1. amorphous In-Ga-O with In:Ga = 1:5, Ga atom (with a share of the trapped electrons; neighbours O at 1.89, 1.89 and 1.94 Å; nearest metal Ga at 2.49 Å; 4.55 Å from the defect) at an O vacancy holding one H (charge -1; as H on metal; the missing O was bonded to 3 Ga; nearest metals Ga at 1.6 Å, Ga at 1.8 Å, Ga at 2.5 Å, Ga at 3.4 Å and Ga at 3.6 Å): r2SCAN meta-GGA (remark: not checked against measurements; a learned potential made the glass; metals trap two of the electrons, and in HSE06 such forms are almost never as stable as charge +1; without the cell's charged background, about 0.2 eV higher per unit of positive charge; with the core hole its sign may differ) Ga 1s XPS binding energy shift (initial-state approximation) referenced to the mean of all Ga sites in the defect-free film -0.08 eV, defect-induced initial-state shift in the Ga 1s binding energy of the same atom -0.23 eV